{"formula": "low-density amorphous InGaZnO₄ (5.53 g/cm³)", "case": "O atom (bonded to 3 Ga; 2.89 Å from the defect) at an O vacancy holding one H (charge +1; as H on metal; the missing O was bonded to 3 In and 1 Ga; nearest metals Ga at 1.9 Å, In at 2.5 Å, In at 2.5 Å, In at 2.6 Å and Ga at 3.3 Å)", "xc": "r²SCAN", "remark": "such values missed their lab check; a learned potential made the glass", "¹⁷O NMR quadrupolar coupling parameter C_Q [MHz]": 6.03, "EFG asymmetry parameter η": 0.30}